{"formula": "gas-phase dissociation GaMe2(NHtBu) → GaMe2 + NHtBu", "xc": "B2GP-PLYP-D3(BJ)//ωB97X-D3(BJ)", "remark": "not checked against measurements", "bond cleavage energy at 0 K [eV]": 3.76}
{"formula": "gas-phase dissociation PH2(NHMe) → PH2 + NHMe", "xc": "r2SCAN-D4//ωB97X-D3(BJ)", "remark": "not checked against measurements", "bond cleavage energy at 0 K [eV]": 2.75}
{"formula": "gas-phase dissociation Et2S → CH3CH2SCH2 + CH3", "case": "parent molecule: diethyl sulfide", "xc": "CCSD(T)//ωB97X-D3(BJ)", "remark": "not checked against measurements", "bond cleavage energy at 0 K [eV]": 3.44}
{"formula": "splitting of a free GeF3Cl molecule into neutral GeF2Cl and F fragments", "xc": "r2SCAN-D4//ωB97X-D3(BJ)", "remark": "not checked against measurements", "bond cleavage energy at 0 K [eV]": 5.12}
{"formula": "splitting of a free SnHCl3 molecule into neutral SnCl3 and H fragments", "xc": "PBE0-D3(BJ)//ωB97X-D3(BJ)", "remark": "not checked against measurements", "bond cleavage energy at 0 K [eV]": 2.79}
{"formula": "the gas-phase dissociation SiCl2(NEtMe) → SiCl2 + NEtMe", "xc": "CCSD(T)//ωB97X-D3(BJ)", "remark": "not checked against measurements", "bond cleavage energy at 0 K [eV]": 2.28}
{"formula": "splitting of a free CHF2I molecule into neutral CHF2 and I fragments", "xc": "B2GP-PLYP-D3(BJ)//ωB97X-D3(BJ)", "remark": "not checked against measurements", "bond cleavage energy at 0 K [eV]": 2.13}
{"formula": "gas-phase dissociation GaEt2Cl → GaEtCl + C2H5", "xc": "r2SCAN-D4//ωB97X-D3(BJ)", "remark": "not checked against measurements", "bond cleavage energy at 0 K [eV]": 2.66}
{"formula": "splitting of a free LaBr2(NH2) molecule into neutral LaBr(NH2) and Br fragments", "xc": "B2GP-PLYP-D3(BJ)//ωB97X-D3(BJ)", "remark": "not checked against measurements", "bond cleavage energy at 0 K [eV]": 4.75}
{"formula": "splitting of a free IrOBr molecule into neutral IrO and Br fragments", "xc": "ωB97M-V//ωB97X-D3(BJ)", "remark": "not checked against measurements; unsure, as CCSD(T) disagrees; a ground state's spin is unsure", "bond cleavage energy at 0 K [eV]": 3.31}
{"formula": "gas-phase dissociation GaH2(NEt2) → GaH(NEt2) + H", "xc": "r2SCAN-D4//ωB97X-D3(BJ)", "remark": "not checked against measurements", "bond cleavage energy at 0 K [eV]": 3.34}
{"formula": "splitting of a free CoCl2(C2H4) molecule into neutral CoCl(C2H4) and Cl fragments", "xc": "B2GP-PLYP-D3(BJ)//ωB97X-D3(BJ)", "remark": "not checked against measurements; spin-contaminated", "bond cleavage energy at 0 K [eV]": 3.00}
{"formula": "splitting of a free BCl2(AsH3) molecule into neutral BCl(AsH3) and Cl fragments", "xc": "B2GP-PLYP-D3(BJ)//ωB97X-D3(BJ)", "remark": "not checked against measurements; a ligand is only loosely held, with no true bond", "bond cleavage energy at 0 K [eV]": 3.90}
{"formula": "the gas-phase dissociation SbCl2I → SbCl2 + I", "xc": "PBE0-D3(BJ)//ωB97X-D3(BJ)", "remark": "not checked against measurements", "bond cleavage energy at 0 K [eV]": 2.20}
{"formula": "gas-phase dissociation SiH3(nBu) → SiH3 + nBu", "xc": "r2SCAN-D4//ωB97X-D3(BJ)", "remark": "not checked against measurements", "bond cleavage energy at 0 K [eV]": 3.27}
{"formula": "the gas-phase dissociation Ga(SiMe3)Cl2 → GaCl2 + SiMe3", "xc": "ωB97M-V//ωB97X-D3(BJ)", "remark": "not checked against measurements", "bond cleavage energy at 0 K [eV]": 3.19}
{"formula": "gas-phase dissociation Se(tBu)Cl → SeCl + tBu", "xc": "r2SCAN-D4//ωB97X-D3(BJ)", "remark": "not checked against measurements", "bond cleavage energy at 0 K [eV]": 2.28}
{"formula": "gas-phase atomization of SnCl to Sn + Cl", "xc": "ωB97M-V//ωB97X-D3(BJ)", "remark": "not checked against measurements; an atom's spin-orbit lowering may be too small", "bond cleavage energy at 0 K [eV]": 3.88}
{"formula": "the gas-phase dissociation HfF3(NMe2) → HfF2(NMe2) + F", "xc": "ωB97M-V//ωB97X-D3(BJ)", "remark": "not checked against measurements", "bond cleavage energy at 0 K [eV]": 6.90}
{"formula": "the gas-phase dissociation BMe2I → BMe2 + I", "xc": "r2SCAN-D4//ωB97X-D3(BJ)", "remark": "not checked against measurements", "bond cleavage energy at 0 K [eV]": 3.59}
{"formula": "gas-phase RhBr(CO)2 fragmentation yielding RhBr(CO) and CO", "xc": "PBE0-D3(BJ)//ωB97X-D3(BJ)", "remark": "not checked against measurements", "bond cleavage energy at 0 K [eV]": 1.96}
{"formula": "gas-phase dissociation MnCp → Mn + Cp", "xc": "B2GP-PLYP-D3(BJ)//ωB97X-D3(BJ)", "remark": "not checked against measurements", "bond cleavage energy at 0 K [eV]": 2.36}
{"formula": "splitting of a free InHBr2 molecule into neutral InBr2 and H fragments", "xc": "ωB97M-V//ωB97X-D3(BJ)", "remark": "not checked against measurements", "bond cleavage energy at 0 K [eV]": 2.81}
{"formula": "Ga + NH3 dissociation channel of the isolated Ga(NH3) molecule", "xc": "CCSD(T)//ωB97X-D3(BJ)", "remark": "not checked against measurements", "bond cleavage energy at 0 K [eV]": 0.31}